{"compound": "HfO2(-111) (monoclinic, clean surface)", "system": "ordered monolayer of the thiol C11H25NS (R-SH → RS* + H*, R = 11-aminoundecyl, H* on a surface anion), areal density 2.29 nm⁻², 1-molecule supercell", "method": "rev-vdW-DF2", "remark": "not checked against measurements", "reaction energy per molecule (from the uncoated surface and the gas, negative if favourable) [eV]": -2.50, "reaction energy per area (from the uncoated surface and the gas, negative if favourable) [eV/nm²]": -5.7}
{"compound": "H/Si(100)-(2×1) (two H per dimer, one on each atom)", "system": "one impact of a neutral 25 eV Ar atom, incident along the normal, aimed at a point 0.1 Å from the middle of the widest gap between the top atoms, on a line that passes 1.91 Å from Si 1.2 Å below the top and 0.15 Å from Si 2.5 Å below the top, slab at 0 K, depths below the host's highest atom, negative above it", "method": "r2SCAN molecular dynamics", "remark": "one trajectory, not a mean", "gain in potential energy (at 39.9 fs) [eV]": 13.73, "gain in potential energy (at 41.8 fs) [eV]": 13.47, "gain in potential energy (at 166.4 fs) [eV]": 18.38, "gain in potential energy (at 291.8 fs) [eV]": 14.27, "gain in potential energy (at 417.2 fs) [eV]": 12.40, "gain in potential energy (at 542.6 fs) [eV]": 10.68}
{"compound": "SiHSiH adsorbed on Ru(10-11)", "method": "optB88-vdW//rev-vdW-DF2", "remark": "the same calculation in rev-vdW-DF2 missed its lab check; an adsorbate has partly split", "formation energy (against SiH4(g) and H2(g)) [eV]": -4.40}
{"compound": "gaseous GeCl2(NCMe)", "system": "name: (acetonitrile)dichlorogermanium", "method": "PBE0-D3(BJ)//ωB97X-D3(BJ)", "remark": "not checked against measurements", "vertical ionization energy [eV]": 9.09, "adiabatic ionization energy [eV]": 8.26, "adiabatic electron affinity (the anion is in loosely held pieces) [eV]": 1.54, "anion vertical detachment energy (the anion is in loosely held pieces) [eV]": 2.19}
{"compound": "Be + Cu system (two neutral atoms in free space)", "system": "lowest electronic state identified", "method": "scalar-relativistic r2SCAN", "highest occupied orbital energy (0.1 Å apart) [eV]": -5.79, "highest occupied orbital energy (0.125 Å apart) [eV]": -5.73, "highest occupied orbital energy (0.15 Å apart) [eV]": -5.64, "highest occupied orbital energy (0.2 Å apart) [eV]": -5.42, "highest occupied orbital energy (0.25 Å apart) [eV]": -5.27, "highest occupied orbital energy (0.3 Å apart) [eV]": -5.20}
{"compound": "the gas-phase reaction BMe2I → BMeI + Me", "method": "ωB97M-V//PBE0-D3(BJ)", "remark": "not checked against measurements", "bond dissociation enthalpy at 298 K [kJ/mol]": 443.4, "Gibbs energy of reaction at 298 K and 1 bar [kJ/mol]": 394, "Gibbs energy of reaction at 500 K and 1 bar [kJ/mol]": 360, "Gibbs energy of reaction at 700 K and 1 bar [kJ/mol]": 326}
{"compound": "*SiHCl2 → *SiHCl + *Cl on TaSi2(10-12) (Si-terminated)", "method": "harmonic transition-state theory on RPBE//rev-vdW-DF2", "log10 of the forward rate constant in s⁻¹ (200 °C)": 9.4, "log10 of the forward rate constant in s⁻¹ (300 °C)": 10.0, "log10 of the forward rate constant in s⁻¹ (400 °C)": 10.3, "log10 of the backward rate constant in s⁻¹ (300 °C, per site at unit coverages)": 6.4}
{"compound": "the aqueous equilibrium [WO2F2(OH)(H2O)]⁻ + HF ⇌ [WO2F3(H2O)]⁻ + H2O", "method": "ωB97M-V/SMD//B3LYP-D4 with 12 explicit outer waters plus a DLPNO-CCSD(T) correction found without them", "remark": "not checked against measurements, and ωB97M-V/SMD's mean absolute error on binding constants is 1.8 log units", "log10 of the equilibrium constant at 25 °C": 1.6}